Relaxed structures from a DFT study of interstitial Be at the Ga core of the 30° Shockley partial in GaAs (F-43m)

They can include metastable forms and reference structures, such as a clean host or a free molecule. Learned potentials proposed many of the starting structures, and made any amorphous part.

The defect in the perfect supercell (As288BeGa288, charge +2), relaxed in r2SCAN:
577
Lattice="20.8284 -19.6372 0 20.8284 19.6372 0 0 0 16.0337" pbc="T T T"
As 20.832 -17.184 0.001
Ga 23.151 -16.367 0
As 16.203 -13.904 0.001
As 23.145 -13.914 0
Ga 18.522 -13.089 0.002
Ga 25.46 -13.099 0
As 11.571 -10.636 0
As 18.516 -10.638 0
As 25.456 -10.644 0
Ga 13.887 -9.819 0
Ga 20.831 -9.822 0
Ga 27.769 -9.832 0.001
As 13.886 -7.367 0
As 20.828 -7.368 0
As 27.764 -7.374 0.001
Ga 23.14 -6.551 0
Ga 30.075 -6.569 0.013
Ga 9.258 -6.549 0
Ga 16.201 -6.549 0
As 9.258 -4.096 0
As 16.2 -4.095 0
As 23.138 -4.096 0
As 30.055 -4.108 0
As 37.045 -4.107 0.024
Ga 4.634 -3.278 0
Ga 11.573 -3.278 0
Ga 18.513 -3.277 0
Ga 25.447 -3.277 0.002
As 4.631 -0.824 0
As 11.572 -0.824 0
As 18.512 -0.823 0
As 25.447 -0.823 0
As 39.342 -0.83 0.012
Ga 6.947 -0.006 0
Ga 13.886 -0.007 0
Ga 20.823 -0.003 0
Ga 27.748 0.011 0.003
As 6.944 2.449 0
As 13.885 2.448 0
As 20.825 2.451 0
As 27.759 2.459 0
As 34.716 2.484 0
Ga 9.259 3.264 0
Ga 16.198 3.265 0
Ga 23.135 3.272 0
Ga 30.064 3.286 0.003
Ga 37.043 3.286 0.013
As 9.257 5.72 0
As 16.199 5.721 0
As 23.139 5.725 0
As 30.083 5.733 0
Ga 11.571 6.532 0
Ga 18.513 6.537 0
Ga 25.45 6.546 0
Ga 32.397 6.552 0.002
As 11.57 8.992 0.001
As 18.515 8.993 0.001
As 25.455 8.998 0
Ga 20.83 9.811 0
Ga 27.769 9.817 0
As 13.892 12.272 0.012
As 20.832 12.267 0.001
As 27.772 12.27 0
Ga 16.215 13.069 0
Ga 23.147 13.086 0
As 23.147 15.541 0.001
Ga 18.537 16.352 0
Ga 32.359 -3.33 0.063
Ga 34.751 0.052 0.063
Ga 19.684 -16.36 2.007
As 19.675 -13.909 2.005
As 26.614 -13.917 2.004
Ga 15.047 -13.086 2.007
Ga 21.992 -13.093 2.005
As 15.044 -10.636 2.004
As 21.987 -10.64 2.004
As 28.926 -10.647 2.005
Ga 10.413 -9.819 2.005
Ga 17.36 -9.819 2.004
Ga 24.301 -9.825 2.005
As 10.415 -7.367 2.004
As 17.358 -7.367 2.004
As 24.297 -7.37 2.004
As 31.237 -7.378 2.01
Ga 26.608 -6.556 2.007
Ga 33.547 -6.569 2.016
Ga 12.729 -6.549 2.004
Ga 19.671 -6.549 2.004
As 5.788 -4.096 2.005
As 12.729 -4.096 2.004
As 19.67 -4.095 2.004
As 26.605 -4.099 2.005
As 33.569 -4.107 2.028
Ga 8.102 -3.278 2.004
Ga 15.043 -3.278 2.004
Ga 21.981 -3.277 2.005
Ga 28.913 -3.287 2.019
Ga 35.879 -3.283 2.018
As 1.157 -0.823 2.004
As 8.101 -0.824 2.004
As 15.043 -0.824 2.004
As 21.982 -0.823 2.004
As 28.916 -0.83 1.996
As 35.887 -0.829 2.028
Ga 3.476 -0.003 2.003
Ga 10.416 -0.007 2.004
Ga 17.355 -0.005 2.004
Ga 24.29 0 2.006
Ga 38.201 0.012 2.016
As 3.474 2.45 2.004
As 10.415 2.448 2.004
As 17.355 2.45 2.004
As 24.293 2.453 2.004
As 31.246 2.465 1.996
As 38.193 2.459 2.01
Ga 5.79 3.266 2.004
Ga 12.728 3.264 2.004
Ga 19.667 3.268 2.004
Ga 26.601 3.277 2.008
Ga 33.561 3.287 2.019
As 12.728 5.72 2.004
As 19.669 5.723 2.005
As 26.61 5.728 2.005
As 33.558 5.734 2.005
Ga 8.1 6.534 2.005
Ga 15.04 6.537 2.003
Ga 21.982 6.542 2.005
Ga 28.921 6.548 2.006
As 15.042 8.996 2.004
As 21.985 8.996 2.005
As 28.927 8.999 2.004
Ga 10.411 9.8 2.007
Ga 17.358 9.807 2.004
Ga 24.298 9.815 2.005
As 17.361 12.264 2.008
As 24.301 12.269 2.005
Ga 19.677 13.083 2.005
Ga 26.616 13.087 2.005
As 19.677 15.539 2.008
Ga 21.994 16.36 2.004
Ga 31.199 0.027 2.072
As 20.834 -17.184 4.01
Ga 23.15 -16.366 4.009
As 16.204 -13.906 4.009
As 23.145 -13.914 4.008
Ga 18.521 -13.089 4.009
Ga 25.46 -13.098 4.008
As 11.572 -10.637 4.008
As 18.516 -10.638 4.008
As 25.456 -10.644 4.008
Ga 13.887 -9.818 4.009
Ga 20.831 -9.821 4.008
Ga 27.769 -9.831 4.009
As 13.886 -7.366 4.008
As 20.828 -7.368 4.008
As 27.766 -7.374 4.009
Ga 23.14 -6.551 4.009
Ga 30.076 -6.562 4.014
Ga 9.258 -6.549 4.008
Ga 16.201 -6.548 4.008
As 9.258 -4.096 4.008
As 16.2 -4.095 4.008
As 23.139 -4.096 4.008
As 30.078 -4.104 4.013
As 37.034 -4.099 4.015
Ga 4.633 -3.277 4.008
Ga 11.572 -3.278 4.008
Ga 18.513 -3.277 4.008
Ga 25.448 -3.278 4.011
Ga 32.385 -3.287 4.021
As 4.629 -0.823 4.007
As 11.571 -0.824 4.008
As 18.513 -0.822 4.009
As 25.455 -0.823 4.006
As 32.411 -0.83 4.014
As 39.349 -0.822 4.012
Ga 0.01 0.001 4.009
Ga 6.945 -0.006 4.008
Ga 13.885 -0.007 4.008
Ga 20.825 -0.003 4.009
Ga 27.762 0.004 4.014
Ga 34.719 0.014 4.021
As 6.944 2.448 4.008
As 13.885 2.448 4.008
As 20.825 2.451 4.009
As 27.766 2.454 4.008
As 34.72 2.461 4.013
Ga 9.258 3.264 4.008
Ga 16.197 3.267 4.008
Ga 23.136 3.272 4.009
Ga 30.075 3.275 4.014
Ga 37.037 3.282 4.014
As 9.257 5.719 4.008
As 16.198 5.723 4.007
As 23.14 5.725 4.009
As 30.086 5.725 4.006
Ga 11.57 6.533 4.008
Ga 18.512 6.538 4.008
Ga 25.451 6.545 4.009
Ga 32.398 6.55 4.011
As 11.57 8.99 4.009
As 18.514 8.994 4.009
As 25.455 8.998 4.009
Ga 13.883 9.804 4.009
Ga 20.828 9.813 4.008
Ga 27.769 9.816 4.009
As 13.887 12.262 4.012
As 20.83 12.268 4.009
As 27.772 12.269 4.009
Ga 16.201 13.08 4.01
Ga 23.145 13.087 4.008
As 23.145 15.542 4.009
Ga 18.522 16.361 4.01
Ga 19.681 -16.361 6.012
As 19.675 -13.91 6.013
As 26.615 -13.916 6.012
Ga 15.046 -13.086 6.013
Ga 21.991 -13.093 6.012
As 15.044 -10.636 6.012
As 21.986 -10.64 6.012
As 28.926 -10.646 6.012
Ga 10.413 -9.819 6.012
Ga 17.36 -9.819 6.012
Ga 24.3 -9.825 6.012
As 10.415 -7.367 6.012
As 17.358 -7.366 6.012
As 24.297 -7.37 6.012
As 31.24 -7.376 6.013
Ga 26.608 -6.555 6.013
Ga 33.551 -6.561 6.012
Ga 12.729 -6.549 6.012
Ga 19.671 -6.549 6.012
As 5.787 -4.096 6.012
As 12.729 -4.096 6.012
As 19.67 -4.095 6.012
As 26.607 -4.099 6.013
As 33.559 -4.101 6.013
Ga 8.102 -3.278 6.012
Ga 15.043 -3.277 6.012
Ga 21.982 -3.276 6.012
Ga 28.914 -3.279 6.013
Ga 35.871 -3.277 6.013
As 1.161 -0.822 6.012
As 8.1 -0.824 6.012
As 15.042 -0.823 6.012
As 21.986 -0.822 6.012
As 28.924 -0.825 6.013
As 35.878 -0.822 6.013
Ga 3.477 -0.003 6.012
Ga 10.415 -0.007 6.012
Ga 17.355 -0.004 6.012
Ga 24.297 -0.001 6.013
Ga 31.227 0.007 6.013
Ga 38.194 0.005 6.012
As 3.474 2.45 6.013
As 10.414 2.447 6.012
As 17.355 2.451 6.012
As 24.296 2.452 6.012
As 31.244 2.455 6.013
As 38.192 2.456 6.013
Ga 5.79 3.266 6.012
Ga 12.728 3.263 6.012
Ga 19.667 3.268 6.012
Ga 26.605 3.275 6.013
Ga 33.555 3.283 6.013
As 12.728 5.719 6.012
As 19.669 5.723 6.012
As 26.611 5.726 6.012
As 33.559 5.731 6.013
Ga 8.1 6.535 6.012
Ga 15.041 6.535 6.012
Ga 21.981 6.542 6.012
Ga 28.924 6.542 6.013
As 15.042 8.992 6.012
As 21.984 8.996 6.012
As 28.929 8.995 6.012
Ga 10.411 9.803 6.012
Ga 17.356 9.809 6.012
Ga 24.298 9.816 6.012
As 17.358 12.266 6.012
As 24.3 12.27 6.012
Ga 19.674 13.085 6.012
Ga 26.615 13.088 6.012
As 19.675 15.541 6.012
Ga 21.991 16.361 6.012
As 20.833 -17.184 8.015
Ga 23.15 -16.366 8.016
As 16.204 -13.906 8.016
As 23.145 -13.913 8.016
Ga 18.52 -13.089 8.015
Ga 25.46 -13.098 8.016
As 11.572 -10.637 8.017
As 18.516 -10.638 8.017
As 25.456 -10.644 8.016
Ga 13.887 -9.818 8.016
Ga 20.831 -9.821 8.016
Ga 27.769 -9.83 8.015
As 13.886 -7.366 8.017
As 20.828 -7.368 8.017
As 27.766 -7.374 8.015
Ga 23.14 -6.551 8.016
Ga 30.076 -6.561 8.011
Ga 9.258 -6.549 8.016
Ga 16.201 -6.548 8.017
As 9.258 -4.096 8.016
As 16.2 -4.095 8.017
As 23.139 -4.096 8.017
As 30.078 -4.103 8.012
As 37.034 -4.099 8.01
Ga 4.633 -3.277 8.017
Ga 11.572 -3.278 8.017
Ga 18.513 -3.276 8.016
Ga 25.448 -3.277 8.014
Ga 32.385 -3.287 8.004
As 4.629 -0.823 8.017
As 11.571 -0.824 8.017
As 18.514 -0.822 8.016
As 25.455 -0.823 8.019
As 32.411 -0.83 8.011
As 39.349 -0.822 8.013
Ga 0.009 0.001 8.015
Ga 6.945 -0.006 8.017
Ga 13.885 -0.007 8.017
Ga 20.826 -0.003 8.015
Ga 27.762 0.004 8.013
Ga 34.719 0.014 8.004
As 6.944 2.448 8.017
As 13.885 2.448 8.017
As 20.825 2.451 8.016
As 27.766 2.454 8.018
As 34.72 2.46 8.012
Ga 9.258 3.264 8.017
Ga 16.197 3.267 8.017
Ga 23.136 3.272 8.015
Ga 30.075 3.275 8.013
Ga 37.036 3.282 8.011
As 9.257 5.719 8.016
As 16.198 5.723 8.017
As 23.139 5.725 8.016
As 30.086 5.725 8.019
Ga 11.57 6.533 8.016
Ga 18.512 6.538 8.016
Ga 25.451 6.545 8.015
Ga 32.398 6.55 8.015
As 11.57 8.99 8.015
As 18.514 8.994 8.016
As 25.455 8.998 8.016
Ga 13.883 9.804 8.015
Ga 20.828 9.812 8.016
Ga 27.769 9.816 8.015
As 13.887 12.263 8.013
As 20.83 12.268 8.015
As 27.772 12.269 8.016
Ga 16.201 13.08 8.015
Ga 23.145 13.087 8.016
As 23.145 15.542 8.016
Ga 18.522 16.361 8.015
Ga 19.683 -16.36 10.018
As 19.675 -13.91 10.02
As 26.614 -13.917 10.021
Ga 15.047 -13.086 10.018
Ga 21.991 -13.093 10.02
As 15.044 -10.636 10.021
As 21.987 -10.64 10.021
As 28.926 -10.646 10.02
Ga 10.413 -9.819 10.02
Ga 17.36 -9.819 10.02
Ga 24.3 -9.825 10.02
As 10.415 -7.367 10.021
As 17.358 -7.367 10.021
As 24.297 -7.37 10.021
As 31.237 -7.377 10.015
Ga 26.608 -6.556 10.018
Ga 33.547 -6.569 10.008
Ga 12.729 -6.549 10.021
Ga 19.671 -6.549 10.021
As 5.787 -4.096 10.02
As 12.729 -4.096 10.021
As 19.67 -4.095 10.021
As 26.605 -4.099 10.02
As 33.569 -4.107 9.997
Ga 8.102 -3.278 10.021
Ga 15.043 -3.278 10.021
Ga 21.981 -3.276 10.02
Ga 28.912 -3.287 10.006
Ga 35.879 -3.282 10.007
As 1.157 -0.823 10.021
As 8.101 -0.824 10.021
As 15.043 -0.824 10.021
As 21.982 -0.822 10.02
As 28.917 -0.83 10.03
As 35.886 -0.829 9.997
Ga 3.476 -0.003 10.022
Ga 10.416 -0.007 10.021
Ga 17.356 -0.005 10.02
Ga 24.291 0 10.018
Ga 31.198 0.028 9.951
Ga 38.2 0.012 10.009
As 3.473 2.45 10.021
As 10.415 2.448 10.021
As 17.355 2.45 10.021
As 24.294 2.453 10.02
As 31.246 2.465 10.03
As 38.192 2.459 10.015
Ga 5.79 3.266 10.021
Ga 12.728 3.264 10.021
Ga 19.667 3.268 10.02
Ga 26.601 3.277 10.017
Ga 33.561 3.287 10.006
As 12.728 5.72 10.021
As 19.669 5.723 10.02
As 26.61 5.728 10.02
As 33.558 5.734 10.02
Ga 8.1 6.534 10.02
Ga 15.041 6.537 10.022
Ga 21.982 6.542 10.02
Ga 28.921 6.548 10.019
As 15.042 8.996 10.021
As 21.985 8.996 10.02
As 28.927 8.999 10.02
Ga 10.41 9.8 10.018
Ga 17.358 9.807 10.021
Ga 24.298 9.815 10.02
As 17.361 12.265 10.017
As 24.301 12.269 10.02
Ga 19.677 13.083 10.02
Ga 26.616 13.087 10.02
As 19.677 15.539 10.017
Ga 21.994 16.36 10.021
As 20.831 -17.185 12.024
Ga 23.151 -16.367 12.025
As 16.203 -13.904 12.024
As 23.144 -13.914 12.025
Ga 18.522 -13.089 12.023
Ga 25.46 -13.099 12.025
As 11.571 -10.636 12.025
As 18.516 -10.638 12.025
As 25.456 -10.644 12.025
Ga 13.887 -9.819 12.024
Ga 20.831 -9.822 12.025
Ga 27.769 -9.832 12.023
As 13.886 -7.367 12.025
As 20.828 -7.368 12.025
As 27.764 -7.374 12.024
Ga 23.14 -6.551 12.024
Ga 30.074 -6.569 12.012
Ga 9.258 -6.549 12.025
Ga 16.201 -6.549 12.025
As 9.258 -4.096 12.025
As 16.2 -4.095 12.025
As 23.139 -4.096 12.025
As 30.054 -4.108 12.024
As 37.044 -4.106 12.001
Ga 4.634 -3.278 12.025
Ga 11.573 -3.278 12.025
Ga 18.513 -3.277 12.025
Ga 25.447 -3.277 12.022
Ga 32.358 -3.329 11.96
As 4.63 -0.824 12.025
As 11.572 -0.824 12.025
As 18.513 -0.823 12.025
As 25.447 -0.822 12.024
As 39.342 -0.83 12.012
Ga 0.013 0.002 12.027
Ga 6.947 -0.006 12.025
Ga 13.886 -0.007 12.025
Ga 20.824 -0.003 12.024
Ga 27.748 0.011 12.021
Ga 34.75 0.053 11.961
As 6.944 2.449 12.025
As 13.885 2.448 12.025
As 20.825 2.451 12.025
As 27.76 2.459 12.025
As 34.716 2.485 12.024
Ga 9.259 3.264 12.025
Ga 16.198 3.265 12.025
Ga 23.135 3.272 12.024
Ga 30.063 3.286 12.021
Ga 37.043 3.286 12.012
As 9.257 5.72 12.025
As 16.199 5.722 12.025
As 23.139 5.725 12.024
As 30.082 5.733 12.024
Ga 11.571 6.532 12.025
Ga 18.513 6.537 12.025
Ga 25.45 6.546 12.024
Ga 32.397 6.551 12.022
As 11.57 8.992 12.024
As 18.515 8.993 12.024
As 25.455 8.998 12.024
Ga 13.883 9.8 12.027
Ga 20.83 9.811 12.025
Ga 27.769 9.817 12.024
As 13.892 12.272 12.012
As 20.832 12.267 12.023
As 27.772 12.269 12.025
Ga 16.215 13.07 12.025
Ga 23.147 13.086 12.025
As 23.147 15.541 12.024
Ga 18.536 16.351 12.025
As 32.418 -0.835 12.059
Ga 19.685 -16.365 14.03
As 19.671 -13.913 14.029
As 26.616 -13.914 14.029
Ga 15.048 -13.086 14.029
Ga 21.99 -13.096 14.029
As 15.044 -10.637 14.029
As 21.985 -10.642 14.029
As 28.928 -10.641 14.029
Ga 10.413 -9.819 14.029
Ga 17.36 -9.819 14.029
Ga 24.3 -9.827 14.029
As 10.415 -7.367 14.029
As 17.358 -7.367 14.029
As 24.296 -7.371 14.029
As 31.227 -7.365 14.029
Ga 26.608 -6.558 14.029
Ga 33.555 -6.641 14.029
Ga 12.729 -6.549 14.029
Ga 19.671 -6.549 14.029
As 5.788 -4.096 14.029
As 12.729 -4.096 14.029
As 19.67 -4.096 14.029
As 26.601 -4.1 14.029
As 33.556 -4.052 14.029
Ga 8.103 -3.278 14.029
Ga 15.043 -3.278 14.029
Ga 21.981 -3.277 14.029
Ga 28.906 -3.284 14.029
Ga 35.947 -3.33 14.03
Be 33.565 -1.646 14.026
As 1.161 -0.823 14.029
As 8.101 -0.824 14.029
As 15.043 -0.824 14.029
As 21.981 -0.823 14.029
As 28.896 -0.83 14.029
As 35.83 -0.835 14.029
Ga 3.48 -0.003 14.029
Ga 10.416 -0.007 14.029
Ga 17.355 -0.005 14.029
Ga 24.289 0.001 14.028
Ga 38.271 0.028 14.029
Ga 31.164 0.051 14.028
As 10.415 2.448 14.029
As 17.355 2.449 14.029
As 3.475 2.451 14.029
As 24.292 2.453 14.029
As 31.239 2.483 14.029
As 38.178 2.465 14.029
Ga 5.791 3.268 14.029
Ga 12.729 3.263 14.029
Ga 19.667 3.268 14.029
Ga 26.598 3.279 14.028
Ga 33.556 3.292 14.029
As 12.728 5.72 14.029
As 19.669 5.722 14.029
As 26.609 5.729 14.029
As 33.557 5.737 14.029
Ga 8.103 6.537 14.029
Ga 15.042 6.534 14.029
Ga 21.982 6.542 14.029
Ga 28.92 6.549 14.029
As 15.044 8.993 14.029
As 21.985 8.996 14.029
As 28.927 9 14.029
Ga 10.416 9.8 14.03
Ga 17.36 9.803 14.029
Ga 24.299 9.815 14.029
As 17.365 12.262 14.029
As 24.301 12.269 14.029
Ga 19.682 13.079 14.029
Ga 26.616 13.087 14.029
As 19.681 15.536 14.029
Ga 21.998 16.36 14.029
As 32.418 -0.835 15.999
Ga 0.013 0.002 16.031
Ga 13.883 9.801 16.031
